Computed values

An In atom (neighbours O at 2.09, 2.11, 2.12, 2.22 and 2.29 Å; nearest metal Ga at 3.13 Å; 5.04 Å from the defect) at an O vacancy holding one H (charge 0; as H on metal; the missing O was bonded to 1 In and 2 Ga; nearest metals Ga at 1.9 Å, In at 1.9 Å, Ga at 2.1 Å, Ga at 3.1 Å and Ga at 3.6 Å) in amorphous In-Ga-Zn oxide (In:Ga:Zn = 2:3:1) was studied in r2SCAN meta-GGA (remark: not checked against measurements; a learned potential made the glass; this method's Ga and In couplings were 30 to 70% too small in two measured radicals; the isotropic part lacks core polarization; this form is never the stable one in HSE06), where its isotropic ¹¹⁵In hyperfine coupling equals 57.4 MHz, its principal ¹¹⁵In hyperfine value (smallest in size) equals 55.9 MHz, its principal ¹¹⁵In hyperfine value (middle in size) equals 56.4 MHz and its principal ¹¹⁵In hyperfine value (largest in size) equals 60.0 MHz.

An In atom (neighbours O at 2.06, 2.10, 2.18, 2.23, 2.32 and 2.33 Å; nearest metal Ga at 2.98 Å; 5.95 Å from the defect) at an O vacancy (charge +1; the missing O was bonded to 4 Ga; nearest metals Ga at 1.9 Å, Ga at 2.3 Å, Ga at 2.3 Å, Ga at 2.4 Å and Ga at 3.2 Å) in amorphous oxide of In and Ga in the atomic ratio 1:2 was studied in HSE06 on r²SCAN geometries (remark: not checked against measurements; a learned potential made the glass; this method's Ga and In couplings were 30 to 70% too small in two measured radicals; the isotropic part lacks core polarization; this form is never the stable one in HSE06), where its isotropic ¹¹⁵In hyperfine coupling equals 17.0 MHz, its principal ¹¹⁵In hyperfine value (smallest in size) equals 14.3 MHz, its principal ¹¹⁵In hyperfine value (middle in size) equals 14.9 MHz and its principal ¹¹⁵In hyperfine value (largest in size) equals 21.8 MHz.

Within HSE06 on r²SCAN geometries, an In atom (neighbours O at 2.10, 2.13, 2.15 and 2.17 Å; nearest metal Zn at 3.15 Å; 1.93 Å from the defect) with the most spin in its sphere at an O vacancy (charge +1; the missing O was bonded to 2 In, 1 Ga and 1 Zn; nearest metals In at 1.9 Å, Zn at 2.3 Å, In at 2.8 Å, Ga at 3.3 Å and Ga at 3.4 Å) in a-InGaZnO$_{4}$ (cooling rate 270 K/ps) (remark: not checked against measurements; a learned potential made the glass; it may ionize in a larger cell; this method's Ga and In couplings were 30 to 70% too small in two measured radicals; the isotropic part lacks core polarization; this form is never the stable one in HSE06) is found to have an isotropic ¹¹⁵In hyperfine coupling of 4848 MHz, a principal ¹¹⁵In hyperfine value (smallest in size) of 4763 MHz, a principal ¹¹⁵In hyperfine value (middle in size) of 4771 MHz and a principal ¹¹⁵In hyperfine value (largest in size) of 5010 MHz.

Within HSE06 on r²SCAN geometries, an In atom (neighbours O at 2.08, 2.16, 2.18, 2.19 and 2.33 Å; nearest metal Zn at 3.12 Å; 2.14 Å from the defect) at an O vacancy (charge +1; the missing O was bonded to 3 In; nearest metals In at 1.9 Å, In at 2.0 Å, In at 2.1 Å, In at 3.5 Å and In at 3.8 Å) in amorphous oxide of In and Zn in the atomic ratio 5:1 (remark: not checked against measurements; a learned potential made the glass; it may ionize in a larger cell; this method's Ga and In couplings were 30 to 70% too small in two measured radicals; the isotropic part lacks core polarization; this form is never the stable one in HSE06) is found to have an isotropic ¹¹⁵In hyperfine coupling of 595 MHz, a principal ¹¹⁵In hyperfine value (smallest in size) of 577 MHz, a principal ¹¹⁵In hyperfine value (middle in size) of 578 MHz and a principal ¹¹⁵In hyperfine value (largest in size) of 631 MHz.

An In atom (neighbours O at 2.10, 2.11, 2.17, 2.19 and 2.44 Å; nearest metal In at 3.23 Å; 3.72 Å from the defect) at an O vacancy (charge +1; the missing O was bonded to 4 In; nearest metals In at 2.0 Å, In at 2.2 Å, In at 2.3 Å, In at 3.0 Å and Ga at 3.2 Å) in amorphous oxide of In and Ga in the atomic ratio 3:1 was studied in HSE06 on r²SCAN geometries (remark: not checked against measurements; a learned potential made the glass; it may ionize in a larger cell; this method's Ga and In couplings were 30 to 70% too small in two measured radicals; the isotropic part lacks core polarization; this form is never the stable one in HSE06), where its isotropic ¹¹⁵In hyperfine coupling equals 170 MHz, its principal ¹¹⁵In hyperfine value (smallest in size) equals 168 MHz, its principal ¹¹⁵In hyperfine value (middle in size) equals 169 MHz and its principal ¹¹⁵In hyperfine value (largest in size) equals 172 MHz.

Within LAK on r²SCAN geometries, an In atom (neighbours O at 2.11, 2.13, 2.19 and 2.19 Å; nearest metal Zn at 3.05 Å; 1.94 Å from the defect) with the most spin in its sphere at an O vacancy (charge +1; the missing O was bonded to 3 In; nearest metals In at 1.9 Å, In at 2.2 Å, In at 2.9 Å, Zn at 3.1 Å and Zn at 3.2 Å) in amorphous oxide of In and Zn in the atomic ratio 1:5 (remark: not checked against measurements; a learned potential made the glass; it may ionize in a larger cell; the isotropic part lacks core polarization; this form is never the stable one in HSE06) is found to have an isotropic ¹¹⁵In hyperfine coupling of 1818 MHz, a principal ¹¹⁵In hyperfine value (smallest in size) of 1760 MHz, a principal ¹¹⁵In hyperfine value (middle in size) of 1768 MHz and a principal ¹¹⁵In hyperfine value (largest in size) of 1928 MHz.

An In atom (neighbours O at 2.10, 2.16, 2.18, 2.19 and 2.20 Å; nearest metal Ga at 2.97 Å; 2.5 Å from the defect) at an O vacancy (charge +1; the missing O was bonded to 1 In, 1 Ga and 2 Zn; nearest metals Zn at 2.1 Å, Zn at 2.1 Å, In at 2.5 Å, Ga at 2.9 Å and Ga at 3.2 Å) in amorphous mixed oxide of indium, gallium and zinc in the atomic proportions 3:1:2 was studied in r2SCAN meta-GGA (remark: not checked against measurements; a learned potential made the glass; it may ionize in a larger cell; this method's Ga and In couplings were 30 to 70% too small in two measured radicals; the isotropic part lacks core polarization; this form is never the stable one in HSE06), where its isotropic ¹¹⁵In hyperfine coupling equals 229 MHz, its principal ¹¹⁵In hyperfine value (smallest in size) equals 224 MHz, its principal ¹¹⁵In hyperfine value (middle in size) equals 225 MHz and its principal ¹¹⁵In hyperfine value (largest in size) equals 239 MHz.

Within LAK on r²SCAN geometries, an In atom (neighbours O at 2.11, 2.12, 2.12 and 2.18 Å; nearest metal In at 3.17 Å; 3.79 Å from the defect) at an O vacancy holding one H (charge 0; as H on metal; the missing O was bonded to 1 In, 1 Ga and 1 Zn; nearest metals Zn at 1.9 Å, Ga at 1.9 Å, In at 2.2 Å, Ga at 3.3 Å and Ga at 3.8 Å) in amorphous mixed oxide of indium, gallium and zinc in the atomic proportions 3:2:1 (remark: not checked against measurements; a learned potential made the glass; the isotropic part lacks core polarization; this form is never the stable one in HSE06) is found to have an isotropic ¹¹⁵In hyperfine coupling of 1793 MHz, a principal ¹¹⁵In hyperfine value (smallest in size) of 1734 MHz, a principal ¹¹⁵In hyperfine value (middle in size) of 1737 MHz and a principal ¹¹⁵In hyperfine value (largest in size) of 1908 MHz.

An In atom (neighbours O at 2.13, 2.16, 2.19, 2.25, 2.26 and 2.38 Å; nearest metal Zn at 3.10 Å; 4.49 Å from the defect) at an O vacancy (charge +1; the missing O was bonded to 2 In, 1 Ga and 1 Zn; nearest metals Ga at 1.8 Å, Zn at 1.9 Å, In at 2.7 Å, In at 2.8 Å and Zn at 3.3 Å) in amorphous mixed oxide of indium, gallium and zinc in the atomic proportions 2:1:2 was studied in r2SCAN meta-GGA (remark: not checked against measurements; a learned potential made the glass; this method's Ga and In couplings were 30 to 70% too small in two measured radicals; the isotropic part lacks core polarization; this form is never the stable one in HSE06), where its isotropic ¹¹⁵In hyperfine coupling equals 87.3 MHz, its principal ¹¹⁵In hyperfine value (smallest in size) equals 85.8 MHz, its principal ¹¹⁵In hyperfine value (middle in size) equals 85.8 MHz and its principal ¹¹⁵In hyperfine value (largest in size) equals 90.2 MHz.

An In atom (neighbours O at 2.07, 2.09, 2.12, 2.19 and 2.20 Å; nearest metal Ga at 3.00 Å; 4.5 Å from the defect) at an O vacancy (charge +1; the missing O was bonded to 3 Ga; nearest metals Ga at 1.7 Å, Ga at 2.1 Å, Ga at 2.4 Å, Ga at 3.4 Å and In at 3.6 Å) in amorphous mixed oxide of indium, gallium and zinc in the atomic proportions 1:4:1 was studied in LAK on r²SCAN geometries (remark: not checked against measurements; a learned potential made the glass; the isotropic part lacks core polarization; this form is never the stable one in HSE06), where its isotropic ¹¹⁵In hyperfine coupling equals 38.2 MHz, its principal ¹¹⁵In hyperfine value (smallest in size) equals 36.4 MHz, its principal ¹¹⁵In hyperfine value (middle in size) equals 36.9 MHz and its principal ¹¹⁵In hyperfine value (largest in size) equals 41.2 MHz.

Within LAK on r²SCAN geometries, an In atom (neighbours O at 2.08, 2.10, 2.12, 2.17 and 2.18 Å; nearest metal In at 3.09 Å; 4.69 Å from the defect) at an O vacancy (charge +1; the missing O was bonded to 4 Zn; nearest metals Zn at 1.8 Å, Zn at 1.8 Å, Zn at 1.9 Å, Zn at 2.1 Å and Ga at 3.4 Å) in amorphous mixed oxide of indium, gallium and zinc in the atomic proportions 5:1:6 (remark: not checked against measurements; a learned potential made the glass; it may ionize in a larger cell; the isotropic part lacks core polarization; this form is never the stable one in HSE06) is found to have an isotropic ¹¹⁵In hyperfine coupling of 99.0 MHz, a principal ¹¹⁵In hyperfine value (smallest in size) of 95.0 MHz, a principal ¹¹⁵In hyperfine value (middle in size) of 95.0 MHz and a principal ¹¹⁵In hyperfine value (largest in size) of 105 MHz.

Within HSE06 on r²SCAN geometries, an In atom (neighbours O at 2.09, 2.13, 2.15, 2.21, 2.28 and 2.41 Å; nearest metal Ga at 3.15 Å; 5.06 Å from the defect) at an O vacancy (charge +1; the missing O was bonded to 2 Ga and 1 Zn; nearest metals Ga at 1.7 Å, Zn at 2.0 Å, Ga at 2.6 Å, Zn at 3.4 Å and Ga at 3.5 Å) in amorphous mixed oxide of indium, gallium and zinc in the atomic proportions 1:2:1 (remark: not checked against measurements; a learned potential made the glass; this method's Ga and In couplings were 30 to 70% too small in two measured radicals; the isotropic part lacks core polarization; this form is never the stable one in HSE06) is found to have an isotropic ¹¹⁵In hyperfine coupling of 38.9 MHz, a principal ¹¹⁵In hyperfine value (smallest in size) of 37.0 MHz, a principal ¹¹⁵In hyperfine value (middle in size) of 37.2 MHz and a principal ¹¹⁵In hyperfine value (largest in size) of 42.5 MHz.

Within LAK on r²SCAN geometries, an In atom (neighbours O at 2.09, 2.16, 2.16, 2.31 and 2.57 Å; nearest metal Ga at 3.18 Å; 2.05 Å from the defect) with the most spin in its sphere at an O vacancy holding one H (charge 0; as H on metal; the missing O was bonded to 1 In, 1 Ga and 2 Zn; nearest metals In at 2.0 Å, In at 2.0 Å, Zn at 2.1 Å, Ga at 2.6 Å and Zn at 3.3 Å) in amorphous mixed oxide of indium, gallium and zinc in the atomic proportions 1:1:2 (remark: not checked against measurements; a learned potential made the glass; it may ionize in a larger cell; the isotropic part lacks core polarization; this form is never the stable one in HSE06) is found to have an isotropic ¹¹⁵In hyperfine coupling of 1980 MHz, a principal ¹¹⁵In hyperfine value (smallest in size) of 1923 MHz, a principal ¹¹⁵In hyperfine value (middle in size) of 1928 MHz and a principal ¹¹⁵In hyperfine value (largest in size) of 2090 MHz.

Within r2SCAN meta-GGA, an In atom (neighbours O at 2.08, 2.12, 2.15, 2.20 and 2.23 Å; H at 2.22 Å; nearest metal Zn at 2.93 Å; 2.22 Å from the defect) at interstitial H (charge 0; as H on metal; nearest metals Zn at 1.7 Å, In at 2.2 Å, Zn at 2.3 Å, In at 2.6 Å and Zn at 2.9 Å) in amorphous oxide of In and Zn in the atomic ratio 1:1 (remark: a learned potential made the glass; the structure isn't a minimum in HSE06; this method's Ga and In couplings were 30 to 70% too small in two measured radicals; the isotropic part lacks core polarization; this form is never the stable one in HSE06) is found to have an isotropic ¹¹⁵In hyperfine coupling of -158 MHz, a principal ¹¹⁵In hyperfine value (smallest in size) of -146 MHz, a principal ¹¹⁵In hyperfine value (middle in size) of -164 MHz and a principal ¹¹⁵In hyperfine value (largest in size) of -166 MHz.

Within r2SCAN meta-GGA, an In atom (neighbours O at 2.10, 2.19, 2.24, 2.26 and 2.60 Å; nearest metal Ga at 2.99 Å; 2.18 Å from the defect) at an O vacancy holding one H (charge 0; as H on metal; the missing O was bonded to 1 In and 3 Ga; nearest metals Ga at 1.7 Å, In at 2.2 Å, Ga at 2.3 Å, Ga at 2.4 Å and Ga at 3.0 Å) in amorphous mixed oxide of indium, gallium and zinc in the atomic proportions 1:3:2 (remark: not checked against measurements; a learned potential made the glass; this method's Ga and In couplings were 30 to 70% too small in two measured radicals; the isotropic part lacks core polarization; this form is never the stable one in HSE06) is found to have an isotropic ¹¹⁵In hyperfine coupling of 1574 MHz, a principal ¹¹⁵In hyperfine value (smallest in size) of 1514 MHz, a principal ¹¹⁵In hyperfine value (middle in size) of 1518 MHz and a principal ¹¹⁵In hyperfine value (largest in size) of 1689 MHz.

An In atom (neighbours O at 2.05, 2.07, 2.12 and 2.26 Å; nearest metal Ga at 3.07 Å; 2.07 Å from the defect) at an O vacancy (charge +1; the missing O was bonded to 4 In; nearest metals In at 1.8 Å, In at 2.1 Å, In at 2.2 Å, In at 2.6 Å and In at 3.6 Å) in amorphous In-Ga-Zn oxide (In:Ga:Zn = 4:1:1) was studied in LAK on r²SCAN geometries (remark: not checked against measurements; a learned potential made the glass; the isotropic part lacks core polarization; this form is never the stable one in HSE06), where its isotropic ¹¹⁵In hyperfine coupling equals 596 MHz, its principal ¹¹⁵In hyperfine value (smallest in size) equals 554 MHz, its principal ¹¹⁵In hyperfine value (middle in size) equals 556 MHz and its principal ¹¹⁵In hyperfine value (largest in size) equals 677 MHz.